{"compound": "a-Si3N4 with 4.3 F/nm² and 4.3 NH/nm²", "system": "methoxo(methyl)bis(methylcyclopentadienyl)hafnium adsorbed, slab cell with a surface area of 1.16 nm²", "method": "r²SCAN+rVV10", "remark": "one patch of a glass that a learned potential made; the slab has a lower form", "shortest distance from the molecule's O to the surface's H [Å]": 1.99, "net Bader charge of the adsorbed molecule [e]": 0.04}
{"compound": "TiN(100) (clean surface)", "system": "reaction [C4H9S]* + WF6 → F* + [C4H9S]WF5 at a full inhibitor layer of butanethiol (bound by BuSH → C4H9S* + ½ H2; 5.6 per nm²), less one molecule per cell,, 1.78 nm² surface unit cell, gas-phase pressure of 10 Pa", "method": "transition-state theory on r²SCAN+rVV10", "remark": "not checked against measurements; from a constrained structure, not a true saddle; other bonds change too; the reference layer relaxed to a lower form; the top may be a constrained point on the way into the layer; with estimated vibrations", "log10 of the net rate per site in s⁻¹, ignoring competing reactions (250 °C)": -1.9, "log10 of the net rate per site in s⁻¹, ignoring competing reactions (400 °C)": -1.7, "log10 of the net rate per site in s⁻¹, ignoring competing reactions (550 °C)": -1.5}